MoPtNi2 (space group I4/mmm), (100) surface plane, 3.7 Å slab by PET-OMat-S (machine-learned potential) -> surface formation energy 2.34 J m-2
SrCa2Te3 (space group P-3m1), (11-20) surface, 13.6 Å film by DFT (LDA) (remark: doubtful: it includes the strain energy of another functional's geometry) -> surface formation energy 0.77 J m-2